DFT results

## CrMoW6 in P4/mmm
DFT-r2SCAN results
optical absorption per unit volume of a small spherical particle in water between 400 and 700 nm: 9.9 μm²/μm³
optical absorption per unit volume of a small spherical particle in water between 700 and 1350 nm: 4.6 μm²/μm³

## Au3Ba2GaGe4 in P-4m2
DFT-r2SCAN results
optical absorption per unit volume of a small spherical particle in water between 400 and 700 nm: 18 μm²/μm³
optical absorption per unit volume of a small spherical particle in water between 700 and 1350 nm: 6.1 μm²/μm³